formula, symmetry, system, method, remark, result
As2 Ga3 P1, "P3m1, No. 156", -, AM05, -, ΔHf -0.35 eV per atom
Hf1 W4 Zr1, "F-43m, No. 216", -, GGA-PBEsol, -, calculated bandgap energy 0.00 eV
Na2Se, P63/mmc, on the lattice of Na2S, SevenNet-0 (machine-learned potential), -, Hill-averaged shear modulus GH 11.67 GPa; E_Hill 32.11 GPa; elastic constant C11 80.21 GPa; elastic constant C12 68.96 GPa; elastic constant C13 23.60 GPa; elastic constant C33 42.66 GPa
Al3 Cu3 Ru2, "P-6m2, No. 187", -, SevenNet-l3i5 (machine-learned potential), without LO-TO splitting, highest-frequency Γ mode without LO–TO splitting 388 1/cm